Crystal	Space group	System	Theory	Incompressibility [GPa]
Li2WO4·H2O	P2_1, no. 4	-	r2SCAN	23
Hf3SbN3	C2/m, no. 12	-	r2SCAN	151
LaOs	P63/mmc	-	LDA	113
CoRhGeO5	P2_1/c, no. 14	non-spin-polarized	r2SCAN	240